Calculated properties

When Ba2ScZrO6 (space group Fm-3m) is calculated with HISS, the calculated band gap is 0.00 eV.